Computed values

GaMoO3 (space group C2/c, No. 15) was studied in HSE06, where its high-frequency dielectric constant equals 4.12, its refractive index equals 2.03, its refractive index anisotropy (Δn) equals 0.120, its optical reflectivity at photon energies below E_g equals 0.116 and its electronic contribution to the polarizability equals 7.91 Å³ per formula unit.